Computed values

| crystal | symmetry | case | theory | remark | result |
|---|---|---|---|---|---|
| MgV₂Ir₃ | #123 | - | HISS | - | D(E) averaged from about 0.2 eV below to about 0.2 eV above EF 0.538 states/eV per atom |
| LiHTe(110) | #26 | 7.4 Å thick | GGA-PBEsol | - | slab thickness between the outermost nuclei 6.568 angstrom; shortest nearest-neighbor distance 1.676 angstrom |
| rhombohedral BiAlO3 | R3c | Ca substituting for Bi, 1 in 8 | r²SCAN | - | a-axis lattice constant 5.352 angstrom; c-axis length 13.20 angstrom; mean distance between the dopant and its 6 nearest neighbours 2.461 angstrom; relative change in volume per atom -1.590 % |
| Nb2CrMn | Fm-3m | neutral Nb-on-Cr antisite, 32-atom cell | r²SCAN | - | average outward displacement of the defect's nearest neighbors 0.054 angstrom; maximum change in position of a host atom 0.054 angstrom |
| Cd₃ZnTe₄ | #26 | - | PET-OMAD-S (machine-learned potential) | - | volume per atom 32.6 Å3/atom |
| WV₃Se₈ | #8 | - | r2SCAN+rVV10 | doubtful: it includes the strain energy of another functional's geometry | E_f -0.77 eV per atom |
| Ca₂Ni₁₂P₇ | #174 | S_P defect (9-fold site), substitution level 1/14 | r²SCAN | doubtful: the average over energy may be far from the value at the Fermi level itself, and can even change the other way | D(E) averaged from about 0.4 eV below to about 0.4 eV above EF 0.532 states/eV per atom |
| MgAu₂AgAl₂ | #164 | - | EAM (force field) | - | volume per atom 18.1 Å3/atom |
| SrRuAgP | #129 | - | MACE-MPA-0 (machine-learned potential) | without LO-TO splitting | maximum zone-center phonon frequency (no LO-TO splitting) 316 cm^-1 |
| NbFeNi₂ | #139 | - | PET-OMat-S (machine-learned potential) | - | isotropic shear modulus μ (Hill approximation) 84.32 GPa; polycrystalline Young's modulus (Hill) 214.9 GPa; C11 214.9 GPa; C12 127.3 GPa; C13 122.2 GPa; C33 260.6 GPa |
| Co₈N | #225 | - | MACE-MPA-0 (machine-learned potential) | - | polycrystalline longitudinal elastic wave velocity vl 6.045 km/s; transverse wave speed cT in a polycrystalline solid 3.376 km/s; Debye temperature derived from elastic moduli 513.6 K |
| Ti₃RhPt₂ | - | (110)-cut slab, ~8 Å thick ({110} of the parent tetragonal lattice), outermost Pt replaced by Au | HSE | - | WF 4.43 eV |
| Ti₃V₂N₄ | #12 | - | r²SCAN | - | volume per atom 10.0 Å3/atom |
| cesium nickel bromide(112̄0) | #194 | 14.8 Å thick | HSE | - | valence band maximum below the vacuum level 6.70 eV |
| NaTl2AlF6 | Fm-3m | (110) surface, 8.8 Å film | HSEsol+SOC | - | calculated energy gap 4.91 eV |
| MgIn₈(001) | #139 | 7.3 Å thick | HSE | doubtful | EA 3.78 eV |